| formula | system | theory | remark | result |
|---|---|---|---|---|
| reaction Ir(EtCp)(cod)* → Ir(cyclo[C(CHCH3)CHCHCHCH])(cod)* + H* on Ir(111) precovered with 3.7 CO per nm² | 1.61 nm² cell, cod: 1,5-cyclooctadiene | harmonic transition-state theory on r²SCAN+rVV10//rev-vdW-DF2 | the same calculation in rev-vdW-DF2 missed its lab check on clean surfaces' barriers; any barrier to entering the layer is left out; may be too fast, as any rise to the separated fragments isn't counted | log₁₀ of the reaction probability per gas-surface collision at 300 °C, without blocking by the layer 0.0 |
| conversion of the ethyl ligand to ethylidene, Ru(C2H5)Cp(CO)2* → Ru(CH3CH)Cp(CO)2* + H*, on Ru(10-15) bearing 8.9 CO per nm² | 1.69 nm² of surface per periodic cell | harmonic transition-state theory on optB88-vdW//rev-vdW-DF2 | the same calculation in rev-vdW-DF2 missed its lab check on clean surfaces' barriers; any barrier to entering the layer is left out; may be too fast, as any rise to the separated fragments isn't counted | log₁₀ of the reaction probability per gas-surface collision at 300 °C, without blocking by the layer 0.0 |
| reaction Rh(C2H4)2(Cp)* → Rh(C2H4)(Cp)* + C2H4* on Rh(211) precovered with 11.2 H per nm² | 1.78 nm² of surface per periodic cell | harmonic transition-state theory on RPBE//rev-vdW-DF2 | may be too fast, as any rise to the separated fragments isn't counted; further bonds break past the saddle | log₁₀ of the reaction probability per gas-surface collision at 300 °C, without blocking by the layer -12.1 |
| the reaction MoOCl4* → MoCl4* + O* on Mo(321) precovered with 16.2 B per nm² | 1.11 nm² cell | harmonic transition-state theory on RPBE//rev-vdW-DF2 | the search may have missed a lower arrangement of the layer; the barrier may be far too high, as the top wasn't joined to the reactant; no saddle, as the path falls straight to the products; may be too fast, as any rise to the separated fragments isn't counted | log10 γ at 300 °C, γ = reaction probability per gas-surface collision 0.0 |
| reaction Pt(CH2CHCH2)2* → Pt(CH2CHCH2)* + CH2CHCH2* on Si-terminated PtSi(011) (axes b < a < c) precovered with 15.8 Si per nm² | 1.58 nm² of surface per periodic cell | harmonic transition-state theory on rev-vdW-DF2 | this method missed its lab check on clean surfaces' barriers; the barrier may be far too high, as the path may not begin at the reactant's lowest pose; the surface itself rearranges; the search may have missed a lower arrangement of the layer; may be too fast, as any rise to the separated fragments isn't counted | log10 γ at 300 °C, γ = reaction probability per gas-surface collision 0.0 |
| dissociation of adsorbed SiH3CH3 into adsorbed CH3 and SiH3 on the Si-terminated (111) surface of C54 TiSi2 carrying 5.9 I atoms per nm² | 1.36 nm² of surface per periodic cell | harmonic transition-state theory on RPBE//rev-vdW-DF2 | the layer has a lower arrangement that the search missed; DFT didn't follow the whole path | log₁₀ of the reaction probability per gas-surface collision at 300 °C, without blocking by the layer -28.1 |
| the reaction AlI3* → AlI2* + I* on Al-terminated θ-CuAl2(001) precovered with 3.8 (Cp) per nm² | 1.83 nm² cell | harmonic transition-state theory on optB88-vdW//rev-vdW-DF2 | the same calculation in rev-vdW-DF2 missed its lab check on clean surfaces' barriers; the search may have missed a lower arrangement of the layer; no saddle, and the path may rise further; may be too fast, as any rise to the separated fragments isn't counted | log₁₀ of the reaction probability per gas-surface collision at 300 °C, without blocking by the layer -7.5 |
| reaction Si3H8* → SiH3SiH2* + SiH3* on Si-terminated CoSi2(111) precovered with 3.4 (EtCp) per nm² | 1.49 nm² of surface per periodic cell | harmonic transition-state theory on RPBE//rev-vdW-DF2 | the layer has a lower arrangement that the search missed; only an estimate, as no saddle converged | log₁₀ of the reaction probability per gas-surface collision at 300 °C, without blocking by the layer -34.8 |
| elementary step SiH2Cl2* → SiHCl2* + H* on the Si termination of Mo3Si(110) at 5.9 nm⁻² I precoverage | 1.35 nm² of surface per periodic cell | harmonic transition-state theory on rev-vdW-DF2 | this method missed its lab check on clean surfaces' barriers; any barrier to entering the layer is left out | log₁₀ of the reaction probability per gas-surface collision at 300 °C, without blocking by the layer -10.6 |
| the reaction Mo((CH3)3CN)2(N(CH3)2)2* → Mo(CH3C(CH2)(CH3)N)((CH3)3CN)(N(CH3)2)2* + H* on Si-terminated tetragonal MoSi2(112) precovered with 3.6 I per nm² | 1.65 nm² cell | harmonic transition-state theory on r²SCAN+rVV10//rev-vdW-DF2 | the same calculation in rev-vdW-DF2 missed its lab check on clean surfaces' barriers; the barrier may be too high, as the path starts above the reactants' lowest state; any barrier to entering the layer is left out; may be too fast, as any rise to the separated fragments isn't counted | log₁₀ of the reaction probability per gas-surface collision at 300 °C, without blocking by the layer -2.0 |